Simulation summary

* orthorhombic EuSeO3Cl (Pnma), neutral Se on the Cl site, 24-atom supercell, elemental reference states: r²SCAN formation energy E_f 2.80 eV
* RhAuCuZn (F-43m), (110) surface, 8.5 Å film: HSE DOS within ~0.2 eV of EF 0.191 states/eV per atom
* CsRb3Pd2H4 (Amm2): r²SCAN volume per atom 24.6 A^3/atom
* ordered In0.5Ga0.5S0.75Se0.25, two-dimensional structure: LAK (remark: doubtful) valence band maximum below the vacuum level 6.56 eV
* Au3Sn2Bi (P21/m), (100) surface, 14.4 Å film: TM (remark: doubtful) DOS within ~0.2 eV of EF 0.442 states/eV per atom
* tetragonal CdSnS2 (P4/mmm), substitutional In impurity at the Sn site, 1 in every 8 substituted: MN15-L DOS within ~0.4 eV of EF 0.148 states/eV per atom
* orthorhombic ZrCoSi (Pnma), substitutional Al impurity at the Si site, 1 in every 8 substituted: DFT-LDA DOS within ~0.4 eV of EF 0.724 states/eV per atom
* monoclinic ordered SrS0.25Se0.75 (P2/c): vdW-DF3-opt1 orientationally averaged effective hole mass (harmonic average) 0.445 m0
* hexagonal TiNbAlN (P-6m2), neutral Nb on the Al site (next to 6 Al and 6 Nb), 32-atom supercell, elemental reference states: GGA-PBEsol formation energy E_f 1.09 eV
* Sr2IrN2 (I4/mmm), (001) surface, 18.6 Å film: vdW-DF-cx workfunction 1.87 eV
* tetragonal AlBN2 (P-4m2), (100) facet, 12.6 Å thick: DFT-LDA (remark: doubtful: it includes the strain energy of another functional's geometry) specific surface energy 2.46 J m-2
* tetragonal BaCaPt (P4/nmm), (001) facet, 16.1 Å thick: r2SCAN+SOC DOS within ~0.2 eV of EF 0.402 states/eV per atom